## amorphous SiO2 with 4.1 Si-CH3 per nm², surface C atom (bonded to 3 H, and to N of the adsorbate; 0.5 Å above the adsorbate-free surface's top heavy atom) beside reacted NO (turned into CH3NO (with CH3 from the slab, on Si)), coverage 0.69 per nm²
r²SCAN+rVV10 results
remark: one small patch, and a learned potential made the glass; other products may be lower
min. C-H bond distance: 1.09 angstrom
length of the longest carbon–hydrogen bond: 1.10 angstrom
surface–adsorbate C–N bond length: 1.44 angstrom

## monoclinic hafnium oxide, S_{O}–Y_{Hf} center, charge +3, at a 3-fold site of O, C1 symmetry
PBEsol at r²SCAN's lattice results
remark: the structure may be metastable in r2SCAN; may depend on the cell's size and k-points
defect bond length d_S-O (shortest): 1.652 angstrom